Calculated properties

With rVV10, we obtain for Sb_Se in Te2Se [R3m, no. 160] (site fraction 1/16) a calculated maximum bandgap in the neighbourhood of the Fermi energy of 0.202 eV and a calculated HOMO-LUMO energy gap ΔEHL of 0.000 eV.

With DFT-PBEsol, we obtain for Au6LaSi2 [P4/mmm, no. 123] a density of electronic states g(E) within roughly 0.4 eV on either side of the Fermi level of 0.335 states/eV per atom.

With DFT-HSE06, we obtain for the (10-10) surface of ScIrSn [P-62m] (19.5 Å film) a density of electronic states g(E) within roughly 0.2 eV on either side of the Fermi level of 0.442 states/eV per atom.

Calculations on AgPd8Fe2 [C2/m, no. 12] with DFT-HSE06 yield a net magnetization of 0.85 μ_B/atom.